Calculated properties

MnZnTe2 in Cm, +1.5% biaxial strain in the (010) plane, other dimensions held / MACE-MPA-0 (machine-learned potential) / E_strain 3.935 meV per atom / avg. in-plane stress (+ = tension) 1.310 GPa
BiSbTe3, sheet, +1.5% uniaxial strain in its plane, at right angles to a shortest lattice vector, other dimensions held / PBE+D4 / E_strain 1.262 meV per atom / uniaxial stress (tension positive) 0.862 N/m
2H-tungsten diselenide, under biaxial strain of -1% in the (0001) plane / optB88-vdW / E_strain 2.930 meV per atom / avg. in-plane stress (+ = tension) -2.227 GPa
potassium niobate in Amm2, no. 38, shear strain of +2.25% between the [100] and [010] directions / MACE-MPA-0 (machine-learned potential) / E_strain 1.712 meV per atom / shear stress σ_s 1.772 GPa